Zn2Cr3O8 (P63mc), at T = 300 K; r2SCAN+U; frequency below which heat is carried in 100 nm grains (50%): 82 cm-1; frequency below which heat is carried in 100 nm grains (90%): 255 cm-1
Na2TiOS2 (P21/c), at T = 300 K; r²SCAN; frequency below which heat is carried in 100 nm grains (50%): 65 cm-1; frequency below which heat is carried in 100 nm grains (90%): 549 cm-1